First-principles data

GaAlIn2Se4 (P1, triclinic) by PET-OMat-S (machine-learned potential) (remark: without LO-TO splitting) => highest zone-center phonon frequency 366 cm⁻¹
Mg2Cd2SSe3 (P3m1, trigonal) by MACE-MPA-0 (machine-learned potential) => lowest optical phonon at the zone centre (negative if imaginary) 31.16 cm⁻¹
ZnNbSc2 (P4/mmm, tetragonal) by TASK => density of states within about 0.2 eV of the Fermi level 0.677 states/eV per atom, mean Fermi velocity 3.765 10⁵ m/s
HfLaMg6 (P4/mmm, tetragonal) by TPSS => volume 23.8 Å³ per atom
Cu4RhNb (F-43m, cubic) by hybrid DFT (HSE06) => lowest optical phonon at the zone centre (negative if imaginary) 86.77 cm⁻¹
Sn2Pb2Se2STe (Pmmm, orthorhombic) by MACE-MPA-0 (machine-learned potential) (remark: doubtful: the cell and its end members may not have kept one structure) => energy of mixing from Pb2Sn2Se3Te and Pb2Sn2S3Te in the Pmmm structure -5.133 meV/atom
Au2ThRb2Se4 (C2/m, monoclinic) by DFT (r2SCAN) (remark: doubtful) => mean electronic relative permittivity 6.149, long-wavelength refractive index (mean over directions) 2.480
CaRbCsCl2Br2 (I4mm, tetragonal) by DFT (r2SCAN) => mean electron effective mass 0.40 electron masses
SnZnPb2Se4 (P2/m, monoclinic) by hybrid DFT (HSE06) => calculated band gap 0.00 eV
Al3VZr2 (R-3m, rhombohedral), +1.2% uniaxial strain along [0001] by DFT (PBEsol) => density of states within about 0.2 eV of the Fermi level 0.999 states/eV per atom, spin polarisation near the Fermi level -3.07 %, largest spin moment on one atom 0.264 μB, energy relative to the unstrained cell 1.468 meV/atom, uniaxial stress, positive in tension 2.396 GPa
Ge5C3 (I-42m, tetragonal), on the lattice of Si5C3 by hybrid DFT (HSE06) => calculated band gap 0.93 eV
SnPd2AgAu2 (P-4m2, tetragonal) by DFT (PBEsol) => density of states within about 0.2 eV of the Fermi level 0.342 states/eV per atom, Drude plasma energy (mean over directions) 4.456 eV, Drude plasma energy (in the basal plane) 4.421 eV, Drude plasma energy (along c) 4.524 eV, resistivity times mean free path, ρλ (mean over directions) 17.61 10⁻¹⁶ Ω m², resistivity times mean free path, ρλ (in the basal plane) 18.65 10⁻¹⁶ Ω m²
TlMgRbF4 (I4mm, tetragonal), +2.4% biaxial strain in the (001) plane by DFT (PBEsol) => lowest optical phonon at the zone centre (negative if imaginary) 42.49 cm⁻¹, mean electronic relative permittivity 2.731, long-wavelength refractive index (mean over directions) 1.653, birefringence (extraordinary less ordinary index) -0.048
Fe2Pb2OS2F2 (I4/mmm, tetragonal), at 2 GPa by HISS (remark: doubtful) => calculated band gap 2.35 eV
ZnHgSeTe (P3m1, trigonal) by PET-OMat-S (machine-learned potential) => shear modulus (Hill average) 13.37 GPa, Young's modulus (Hill average) 36.14 GPa, elastic constant C11 58.21 GPa, elastic constant C12 31.45 GPa, elastic constant C13 27.34 GPa, elastic constant C33 77.00 GPa
Hg4SSe2Te (P-4m2) by GAM => volume 33.2 Å³ per atom
GaMg2Si (Amm2, orthorhombic), -0.75% uniaxial strain along [100] by r²SCAN+SOC => density of states within about 0.2 eV of the Fermi level 0.164 states/eV per atom, mean Fermi velocity 9.951 10⁵ m/s, energy relative to the unstrained cell 0.426 meV/atom, uniaxial stress, positive in tension -0.964 GPa
SnSrP2O8 (C2/m, monoclinic) by DFT (PBEsol) => lowest optical phonon at the zone centre (negative if imaginary) -37.64 cm⁻¹, mean electronic relative permittivity 2.987, long-wavelength refractive index (mean over directions) 1.728
NiAs-type SnIr (P63/mmc, hexagonal), +1% biaxial strain in the (11-20) plane by SOGGA => lowest optical phonon at the zone centre (negative if imaginary) 107.0 cm⁻¹
LiRb2CsF4 (Imm2, orthorhombic) by hybrid DFT (HSE06) => mean electron effective mass 0.51 electron masses
rock-salt ScP (Fm-3m) by TASK => calculated band gap 0.00 eV [experimental value: band gap = 1.1 eV]
Cd3SrS4 (P4/mmm, tetragonal), on the lattice of SrCa3S4 by r²SCAN+D3(BJ) => calculated smallest direct gap 0.956 eV
Ag2RbFrTe2 (P-3m1, trigonal) by PET-MAD-S 1.6 (machine-learned potential) (remark: without LO-TO splitting) => highest zone-center phonon frequency 126 cm⁻¹
Cd2Zn2SSeTe2 (Fmm2, orthorhombic) by hybrid DFT (HSE06) => density 5.356 g/cm³, mean distance to the nearest neighbour 2.525 Å, lattice constant a 8.500 Å, lattice constant b 8.637 Å, lattice constant c 12.19 Å, mean distance from Cd to its 4 nearest neighbours 2.709 Å